Calculated properties

Pt3Si [P4/mbm] was studied in r2SCAN, where its Pt 5d contribution to N(E_F) in states per eV per Pt atom equals 0.19 and its Si 3p contribution to N(E_F) in states per eV per Si atom equals 0.045.
HfTi4Nb [P21/m] was studied in r2SCAN, where its Hf 5d contribution to N(E_F) in states per eV per Hf atom equals 1.02, its Ti 3d contribution to N(E_F) in states per eV per Ti atom equals 1.07 and its Nb 4d contribution to N(E_F) in states per eV per Nb atom equals 0.93.
PdNiV [Imm2] was studied in r2SCAN, where its V 3d contribution to N(E_F) in states per eV per V atom equals 0.95, its Ni 3d contribution to N(E_F) in states per eV per Ni atom equals 0.50 and its Pd 4d contribution to N(E_F) in states per eV per Pd atom equals 0.20.
ScTiRuIr [F-43m] was studied in r2SCAN, where its Sc 3d contribution to N(E_F) in states per eV per Sc atom equals 0.066, its Ti 3d contribution to N(E_F) in states per eV per Ti atom equals 0.17, its Ru 4d contribution to N(E_F) in states per eV per Ru atom equals 0.083 and its Ir 5d contribution to N(E_F) in states per eV per Ir atom equals 0.046.
Sn5MgCa [Cmmm] was studied in r2SCAN, where its Ca 3d contribution to N(E_F) in states per eV per Ca atom equals 0.33, its Sn 5s contribution to N(E_F) in states per eV per Sn atom equals 0.080 and its Sn 5p contribution to N(E_F) in states per eV per Sn atom equals 0.43.
CoFeTi4 [P4/mmm] was studied in r2SCAN, where its Ti 3d contribution to N(E_F) in states per eV per Ti atom equals 0.91, its Fe 3d contribution to N(E_F) in states per eV per Fe atom equals 0.69 and its Co 3d contribution to N(E_F) in states per eV per Co atom equals 0.36.
Pd2CoLa6 [P21/c] was studied in r2SCAN, where its La 5d contribution to N(E_F) in states per eV per La atom equals 1.12, its La 4f contribution to N(E_F) in states per eV per La atom equals 0.11, its Co 3d contribution to N(E_F) in states per eV per Co atom equals 0.40 and its Pd 4d contribution to N(E_F) in states per eV per Pd atom equals 0.099.
SnMg23Y6 [Fm-3m] was studied in r2SCAN, where its Y 4d contribution to N(E_F) in states per eV per Y atom equals 1.26, its Sn 5s contribution to N(E_F) in states per eV per Sn atom equals 0.015 and its Sn 5p contribution to N(E_F) in states per eV per Sn atom equals 0.14.
ZnRh3La2Si4 [P-4m2] was studied in r2SCAN, where its La 5d contribution to N(E_F) in states per eV per La atom equals 0.65, its La 4f contribution to N(E_F) in states per eV per La atom equals 0.080, its Rh 4d contribution to N(E_F) in states per eV per Rh atom equals 0.56, its Zn 3d contribution to N(E_F) in states per eV per Zn atom equals 0.020 and its Si 3p contribution to N(E_F) in states per eV per Si atom equals 0.45.
Within r2SCAN, Ta2OsB2 [P4/mnc] is found to have a Ta 5d contribution to N(E_F) in states per eV per Ta atom of 0.54, an Os 5d contribution to N(E_F) in states per eV per Os atom of 0.57 and a B 2p contribution to N(E_F) in states per eV per B atom of 0.089.
Ir6SrSi4 [P-6m2] was studied in r2SCAN, where its Sr 4d contribution to N(E_F) in states per eV per Sr atom equals 0.21, its Ir 5d contribution to N(E_F) in states per eV per Ir atom equals 0.33 and its Si 3p contribution to N(E_F) in states per eV per Si atom equals 0.12.
Within r2SCAN, Al6Cu5Ir [Immm] is found to have an Ir 5d contribution to N(E_F) in states per eV per Ir atom of 0.21, a Cu 3d contribution to N(E_F) in states per eV per Cu atom of 0.050 and an Al 3p contribution to N(E_F) in states per eV per Al atom of 0.17.
Within r2SCAN, Ni9CoV2 [P4/mmm] is found to have a V 3d contribution to N(E_F) in states per eV per V atom of 0.55, a Co 3d contribution to N(E_F) in states per eV per Co atom of 0.96 and a Ni 3d contribution to N(E_F) in states per eV per Ni atom of 0.25.
In2LaSb2 [Cmcm] was studied in r²SCAN+rVV10, where its La 5d contribution to N(E_F) in states per eV per La atom equals 0.24, its La 4f contribution to N(E_F) in states per eV per La atom equals 0.053, its In 5s contribution to N(E_F) in states per eV per In atom equals 0.086, its In 5p contribution to N(E_F) in states per eV per In atom equals 0.22, its Sb 5s contribution to N(E_F) in states per eV per Sb atom equals 0.020 and its Sb 5p contribution to N(E_F) in states per eV per Sb atom equals 0.21.
Ca6Au5In [Cmmm] was studied in r2SCAN, where its Ca 3d contribution to N(E_F) in states per eV per Ca atom equals 0.55, its Au 5d contribution to N(E_F) in states per eV per Au atom equals 0.055, its In 5s contribution to N(E_F) in states per eV per In atom equals 0.024 and its In 5p contribution to N(E_F) in states per eV per In atom equals 1.11.
Mn4LaS8 [R-3m] was studied in r2SCAN, where its La 5d contribution to N(E_F) in states per eV per La atom equals 0.18, its La 4f contribution to N(E_F) in states per eV per La atom equals 0.078, its Mn 3d contribution to N(E_F) in states per eV per Mn atom equals 0.57 and its S 3p contribution to N(E_F) in states per eV per S atom equals 0.46.